Al2Ga2N3P (Cm), neutral N-site vacancy (site 3 of 3), 32-atom supercell
functional: LDA
remark: doubtful
average DOS within approximately ±0.4 eV of the Fermi level: 0.101 states/eV per atom

HfN (P63/mmc), neutral H interstitial defect, 36-atom supercell
functional: r2SCAN
remark: doubtful: the average over energy may be far from the value at the Fermi level itself, and can even change the other way
average DOS within approximately ±0.4 eV of the Fermi level: 0.213 states/eV per atom

B2 CuPd (Pm-3m)
functional: r2SCAN
remark: doubtful
average DOS within approximately ±0.4 eV of the Fermi level: 0.584 states/eV per atom

Ge3Sn (Pmn21)
functional: PBE
average DOS within approximately ±0.4 eV of the Fermi level: 0.078 states/eV per atom

CsO6RbSb2 (Fm-3m), Ba replacing Rb, 1 of 4 replaced
functional: LDA
average DOS within approximately ±0.4 eV of the Fermi level: 0.097 states/eV per atom

Pd (Fm-3m)
functional: PBE
remark: doubtful
average DOS within approximately ±0.4 eV of the Fermi level: 1.647 states/eV per atom

MoP4Ta2W (Amm2)
functional: PBEsol
average DOS within approximately ±0.4 eV of the Fermi level: 0.339 states/eV per atom

CNTi2 (R-3m), F replacing N, 1 of 7 replaced
functional: PBEsol
average DOS within approximately ±0.4 eV of the Fermi level: 0.326 states/eV per atom

Pt4BiSb7 (R3)
functional: r2SCAN
average DOS within approximately ±0.4 eV of the Fermi level: 0.166 states/eV per atom
ΔE_mix vs. Pa-3 PtBi2 and Pa-3 PtSb2: 6.788 meV atom⁻¹

NbP3TaW (P3m1), vanadium replacing Ta, 1 of 4 replaced
functional: PBE
average DOS within approximately ±0.4 eV of the Fermi level: 0.363 states/eV per atom

B6Y (Pm-3m), neutral B self-interstitial, 28-atom supercell
functional: LDA
average DOS within approximately ±0.4 eV of the Fermi level: 0.106 states/eV per atom

Al5Ta3 (P4/mmm), In replacing Al (next to 8 Al and 4 Ta), 1 of 20 replaced
functional: PBE
average DOS within approximately ±0.4 eV of the Fermi level: 0.417 states/eV per atom

NbW2Mo2C5 (P3m1), Fe substituting for W (site 2 of 2), 1 in 8
functional: r2SCAN
average DOS within approximately ±0.4 eV of the Fermi level: 0.269 states/eV per atom

HfN2Zr (P4/mmm), B replacing N (next to 2 Hf and 4 Zr), 1 of 16 replaced
functional: vdW-DF-cx
average DOS within approximately ±0.4 eV of the Fermi level: 0.309 states/eV per atom

Ti3CN2 (C2/m)
functional: PBEsol
average DOS within approximately ±0.4 eV of the Fermi level: 0.341 states/eV per atom

Mn2MoSi (Fm-3m), neutral Si-site vacancy, 32-atom supercell
functional: rev-vdW-DF2
remark: doubtful
average DOS within approximately ±0.4 eV of the Fermi level: 0.704 states/eV per atom